First-principles data

Calculations on substitutional Si on the Ge site in GdNiAl₄Ge₂ (space group R3̄m) (substituted fraction x = 1/8) with SevenNet-l3i5 (machine-learned potential) yield a substitution energy of 0.24 eV.
With r2SCAN, we obtain for a (010) slab of LaRuSi₂ (space group P2₁/m) (t_film = 4.1 Å) a mean distance to the nearest neighbour of 2.499 Å, a distance between the film's outermost nuclei of 2.759 Å and a shortest distance between two atoms of 2.247 Å.
Calculations on Ti4GaC2 (space group Cmcm) with HSE06 yield a density of states within about 0.4 eV of the Fermi level of 0.367 states/eV per atom.
With MEAM (force field), we obtain for a (001) slab of V₃Ni₂ (space group I4/mmm) (t_film = 9.5 Å) a surface energy of 2.33 J/m2.
With DD-RSH-CAM, we obtain for substitutional Mg on the Ga site in ordered In₀.₅Ga₀.₅AlO₃ (space group R3m) (substituted fraction x = 1/4) a computed gap between filled and empty levels of 3.189 eV, a net spin moment of the cell of 1 μB and a largest spin moment on one atom of 0.784 μB.
With PBEsol, we obtain for the neutral Sc vacancy (site 2 of 2) in Sc₄In₃N₇ (space group Immm) (supercell of 28 atoms) (remark: doubtful: the moment doesn't fit the electron count, so bands are partly filled on this k-mesh) a net spin moment of the cell of 1.286 μB and a largest spin moment on one atom of 0.262 μB.
Calculations on substitutional In on the Mo site in TaWMo₂Se₈ (space group Imm2) (substituted fraction x = 1/4) with r2SCAN+D3(BJ)+SOC (remark: doubtful: it includes the strain energy of another functional's geometry) yield a substitution energy of 4.18 eV.
Calculations on ordered Cs₀.₅Na₀.₅CdSb (space group P3̄m1) with r2SCAN-L (remark: doubtful: it includes the strain energy of another functional's geometry) yield a formation energy of -0.46 eV/atom.